First-principles data

[HSE06] (010) PbCd3S4 surface in Cm, 8.4 Å slab: ionization potential (IP) = 5.69 eV
[r2SCAN+D3(BJ)-ATM] (100) RbNa2SbO4 surface in I-42m, 5.9 Å slab: ionization potential (IP) = 6.34 eV
[BEEF-vdW] VOF2 in Imm2, two-dimensional structure, 3 ML: ionization potential (IP) = 7.17 eV
[r2SCAN+D3(BJ)] ZrSnS3Se in Pmn2_1, two-dimensional structure, layer number N = 1 (remark: doubtful): ionization potential (IP) = 6.65 eV